Simulation summary

1. Si dangling bond (backed by three O) with added H near the interface of SiO2 on Si(111), 4.8 Å deep in a-SiO2, measured from interface 2: DFT-r2SCAN (remark: one site in one model; shallow levels aren't counted; a lower structure may be missing) stable charge q for EV ≤ EF ≤ EC of Si 0.00 e
2. Si dangling bond (backed by two Si and one O) with added F near the interface of La-doped HfO2/SiO2 on Si(001), interface 1 (SiO2 on the upper Si(001) face), 0.5 Å into the Si: HISS (remark: one site in one model; shallow levels aren't counted; a lower structure may be missing) stable charge q for EV ≤ EF ≤ EC of Si 0.00 e